crystal & space group & system & method & remark & result \\
\hline
HfSnO$_{4}$ & No. 13 & - & PBE & - & formation energy -2.54 eV/atom \\
TaWMoSi$_{6}$ & No. 42 & neutral missing silicon atom (v$_\text{Si}$) (next to 1 Mo, 5 Si, 3 Ta and 1 W), 27 atoms per supercell & r2SCAN & doubtful: the average over energy may be far from the value at the Fermi level itself, and can even change the other way & density of states within about 0.4 eV of the Fermi level 0.340 states/eV per atom \\